First-principles data

Within GGA-PBEsol, K3TaNbSbO9 (Amm2) is found to have a mean electron effective mass of 0.46 electron masses.
ordered Sn0.5Ge2.5N4 (Pm) was studied in DFT-LDA, where its mean electron effective mass equals 0.23 electron masses.
NaAlO2 (P41212) was studied in r2SCAN meta-GGA, where its mean electron effective mass equals 0.44 electron masses.
Mo2WO9 (P-3m1) was studied in r2SCAN meta-GGA (remark: doubtful), where its mean electron effective mass equals 0.23 electron masses.
Within GGA-PBEsol, Ba4F4I3Cl (I4mm) is found to have a mean electron effective mass of 0.49 electron masses.
Within r2SCAN meta-GGA, TiSnGe4Si2O16 (Pmm2) is found to have a mean electron effective mass of 1.36 electron masses.
Al5In3P4As2Sb2 (Cm) was studied in GGA-PBEsol, where its mean electron effective mass equals 0.12 electron masses.
PbSiCS (R3m) was studied in PBEsol+D3, where its mean electron effective mass equals 0.26 electron masses.
Within GGA-PBEsol, Sc5AlN6 (P31m) is found to have a mean electron effective mass of 0.43 electron masses.
Within GGA-PBEsol, SnPbZrTiO6 (R3m) is found to have a mean electron effective mass of 1.57 electron masses.
GeCN2O (Cc) was studied in GGA-PBE, where its mean electron effective mass equals 0.81 electron masses.
Within GGA-PBEsol, PbGeBi2Te5 (P1) (remark: doubtful) is found to have a mean electron effective mass of 0.18 electron masses.
A sheet of InGaSeTe (R3m) (1 layer) was studied in r2SCAN+rVV10, where its mean electron effective mass equals 0.17 electron masses.
Within PBE+D3(BJ), ordered AlTe0.5Se0.5 (R3m) (remark: doubtful) is found to have a mean electron effective mass of 0.39 electron masses.
Within GGA-PBE, ordered Na2Mg0.5Zn0.5SiO4 (P1) is found to have a mean electron effective mass of 0.43 electron masses.
Within optB88-vdW, Hf2ZrS6 (C2/m) (remark: doubtful) is found to have a mean electron effective mass of 0.58 electron masses.
A freestanding sheet of 2H-tin disulfide (P-3m1) (3 ML) was studied in DFT-LDA, where its mean electron effective mass equals 0.37 electron masses.
A sheet of MoW2S6 (Cm) (2 layers) was studied in GGA-PBE, where its mean electron effective mass equals 0.35 electron masses.
Within rev-vdW-DF2, ordered W0.5Mo0.5Te2 (Pmmn) (remark: doubtful) is found to have a mean electron effective mass of 0.47 electron masses.
Sc2InCu3O6 (C2/m) was studied in GGA-PBEsol, where its mean electron effective mass equals 0.73 electron masses.
A freestanding sheet of brucite MgH2O2 (P-3m1) (thickness 1 layer) was studied in r2SCAN+D3(BJ), where its mean electron effective mass equals 0.77 electron masses.
Within PBE+D3(BJ), Sn2S3Se (Cm) (remark: doubtful) is found to have a mean electron effective mass of 0.33 electron masses.
Within GGA-PBEsol, Rb2CdI4 (I4/mmm) is found to have a mean electron effective mass of 0.46 electron masses.
ordered Hf0.5Zr0.5Si0.5Ge0.5O4 (I-4) was studied in GGA-PBE, where its mean electron effective mass equals 1.52 electron masses.
lithium thiogallate (LiGaS2) (I-42d) was studied in MS2, where its mean electron effective mass equals 0.38 electron masses.
ordered Mg0.25Zn0.75O (Pm) was studied in GGA-PBEsol, where its mean electron effective mass equals 0.20 electron masses.
ordered In0.5Ga0.5S (Pmn21) was studied in GGA-PBEsol, where its mean electron effective mass equals 0.29 electron masses.
ordered K0.5Na1.5Se (C2/m) was studied in GGA-PBE, where its mean electron effective mass equals 0.25 electron masses.
Within DFT-LDA, Pb6Se2STe3 (Cm) (remark: doubtful) is found to have a mean electron effective mass of 0.13 electron masses.
Within GGA-PBEsol, ordered Mg0.25Cd0.5Zn0.25Te0.25Se0.75 (P1) is found to have a mean electron effective mass of 0.10 electron masses.
Mg2GeSiN4 (P21) was studied in r2SCAN meta-GGA, where its mean electron effective mass equals 0.32 electron masses.
ordered W0.5Mo0.5O3 (Pmn21) was studied in r2SCAN meta-GGA, where its mean electron effective mass equals 0.82 electron masses.